DFT results

hexagonal CoAuSe2 [P63/mmc] | r2SCAN | 400–700 nm absorption cross section per volume of a sphere in water in the small-particle limit 11 μm²/μm³ | 700–1350 nm absorption cross section per volume of a sphere in water in the small-particle limit 1.7 μm²/μm³
tetragonal HfRhPtGa [I-4m2] | r2SCAN | 400–700 nm absorption cross section per volume of a sphere in water in the small-particle limit 10 μm²/μm³ | 700–1350 nm absorption cross section per volume of a sphere in water in the small-particle limit 3.6 μm²/μm³